Computed values

| crystal | symmetry | system | method | theoretical energy band gap [eV] |
|---|---|---|---|---|
| Sc$_{3}$InAl$_{2}$N$_{6}$ (scandium indium aluminum nitride) | Amm2 | uniaxial strain ∥ [010]: -2.4% | SOGGA | 0.55 |